First-principles data

- freestanding HfO2 membrane with (101) faces and 8 cation layers, derived from the polar oIII polymorph (Pca2_1), polar axis [001], H2O-covered surfaces (4 H2O/36 Å² each): r²SCAN+rVV10 (remark: not checked against measurements; it may have no barrier to the lower form; only metastable) cation layer 7–8 spacing change vs. bulk (layer 1 at the positive polar face) 2.0 %